Computed values

## MgLa$_{2}$Zn$_{3}$In$_{4}$ (space group P$\bar{4}$m2), Va$_{In}^{×}$ defect (site 1 of 3), 30-site supercell
r2SCAN results
average outward displacement of the defect's nearest neighbors: -0.108 Å
maximum displacement of a host atom from its unrelaxed position: 0.121 Å

## Sc2Cr2CSi2 (space group C2/m), (100) surface, 12.7 Å film
PET-OMat-S (machine-learned potential) results
surface energy γ: 2.32 J m⁻²

## Ag$_{2}$ZnIn(100) slab (space group I4/mmm), 4.1 Å thick layer
LDA results
remark: doubtful
E$_{vac}$ − E$_{F}$: 4.26 eV

## W$_{2}$FeB$_{2}$ (space group P4/mbm)
TM results
net magnetic moment μ: 0.36 μB/atom